Computed values

Q: What does RPBE give for hydrogen diffusion along the (001) Σ5 twist boundary in fcc Rh (remark: the same calculation in r2SCAN missed its lab check)?
A: The relative energy of substitutional H, referenced to the most stable H state there is 0.93 eV and the excess energy of H on an interstitial site over the most favorable H configuration there is 0.00 eV.